Simulation summary

Ru4NiRh3P4 [P-43m] by DFT-PBEsol -> longitudinal sound velocity v_l (polycrystalline) 6.271 km/s, polycrystalline shear wave velocity 2.922 km/s, θ_D^el 411.3 K
Cd1 Mg2 S2 Se4 Zn3 [P1] by DFT-PBEsol -> longitudinal sound velocity v_l (polycrystalline) 4.479 km/s, polycrystalline shear wave velocity 2.196 km/s, θ_D^el 256.9 K
Cd2 Mg1 Te4 Zn1 [Amm2] by DFT-PBEsol -> longitudinal sound velocity v_l (polycrystalline) 3.409 km/s, polycrystalline shear wave velocity 1.686 km/s, θ_D^el 176.9 K
Al1 Ca1 Si1 [Imma] by DFT-PBEsol -> longitudinal sound velocity v_l (polycrystalline) 6.975 km/s, polycrystalline shear wave velocity 4.255 km/s, θ_D^el 524.7 K
Al4 N1 P3 [Cm] by SOGGA -> longitudinal sound velocity v_l (polycrystalline) 8.105 km/s, polycrystalline shear wave velocity 4.413 km/s, θ_D^el 566.5 K
Ge3 Mg4 N8 Sn1 [P1] by DFT-PBEsol -> longitudinal sound velocity v_l (polycrystalline) 7.354 km/s, polycrystalline shear wave velocity 4.086 km/s, θ_D^el 586.8 K
Nb1 Ti1 V1 W1 [F4̄3m] by MACE-MPA-0 (machine-learned potential) -> longitudinal sound velocity v_l (polycrystalline) 4.702 km/s, polycrystalline shear wave velocity 1.753 km/s, θ_D^el 235.1 K
Ba1 O6 Sr5 [P6̄2m] by DFT-PBEsol -> longitudinal sound velocity v_l (polycrystalline) 5.157 km/s, polycrystalline shear wave velocity 2.835 km/s, θ_D^el 365.3 K
ordered Mg₀.₅Cd₀.₅O [I4̄2d] by DFT-PBEsol -> longitudinal sound velocity v_l (polycrystalline) 5.518 km/s, polycrystalline shear wave velocity 2.452 km/s, θ_D^el 342.8 K
TaNbCo4Al6 [I4/mmm] by DFT-PBEsol -> longitudinal sound velocity v_l (polycrystalline) 6.651 km/s, polycrystalline shear wave velocity 3.807 km/s, θ_D^el 536.7 K
As1 Cu1 Li2 [F4̄3m] by PET-OMat-S (machine-learned potential) -> longitudinal sound velocity v_l (polycrystalline) 4.896 km/s, polycrystalline shear wave velocity 2.779 km/s, θ_D^el 387.9 K
As1 Be1 Cs1 [P6₃/mmc] by vdW-DF3-opt1 -> longitudinal sound velocity v_l (polycrystalline) 4.143 km/s, polycrystalline shear wave velocity 2.530 km/s, θ_D^el 282.0 K
Sc3Ir2Ag [Cmmm] by DFT-PBEsol -> longitudinal sound velocity v_l (polycrystalline) 4.643 km/s, polycrystalline shear wave velocity 2.315 km/s, θ_D^el 300.1 K
Na3AuO [Pm-3m] by MACE-MPA-0 (machine-learned potential) -> longitudinal sound velocity v_l (polycrystalline) 3.702 km/s, polycrystalline shear wave velocity 2.147 km/s, θ_D^el 259.3 K
Ba1 Ni1 O6 Rh1 Sr1 [F4̄3m] by PET-OMat-S (machine-learned potential) -> longitudinal sound velocity v_l (polycrystalline) 5.745 km/s, polycrystalline shear wave velocity 3.160 km/s, θ_D^el 446.6 K
Cl2 K1 N4 Na3 [Cm] by DFT-PBEsol -> longitudinal sound velocity v_l (polycrystalline) 4.334 km/s, polycrystalline shear wave velocity 2.392 km/s, θ_D^el 301.3 K